DFT results

Compound, Method, log10(J_G) [A/cm²]
SiO2(0.4 nm)/HfO2(2.9 nm)/TiN heterostructure whose capping plane contains 1 aluminum and 1 yttrium atoms and whose contact plane contains 1 platinum and 1 ruthenium atoms, Tsu-Esaki tunnelling with the PBEsol/HSE06 barrier and PBEsol band mass, -8.45